Computed values

Pd4In3Al (R3) by r²SCAN => mean Bader basin volume (Pd) 19.6 Å³, mean Bader basin volume (In) 16.5 Å³, mean Bader basin volume (Al) 8.8 Å³
Ba2Pd2Bi (C2/c) by r2SCAN+rVV10 => states at the Fermi level per eV per atom of its element (Ba 5d) 0.44, states at the Fermi level per eV per atom of its element (Pd 4d) 0.33, states at the Fermi level per eV per atom of its element (Bi 6s) 0.024, states at the Fermi level per eV per atom of its element (Bi 6p) 0.89
MgScMoO4 (Imma) by r2SCAN+U => electron density of states mass 2.6 m_e, effective density of conduction states at 300 K 1e+20 per cm³, distance to the next conduction band of its spin 0.07 eV, hole mass 3.0 m_e, hole density of states mass 5.3 m_e, effective density of valence states at 300 K 3e+20 per cm³
LaNi2GaSb (P4/nmm) by r²SCAN => volume 19 Å³/atom